DFT results

At the PBEsol level, AlIn3P2AsSb in P1 shows a softest optical mode frequency at q = 0 (negative if unstable) of 54.59 1/cm. At the LDA level, MgCdS2 in #141 (remark: doubtful: it includes the strain energy of another functional's geometry) shows an enthalpy of formation of -1.15 eV per atom.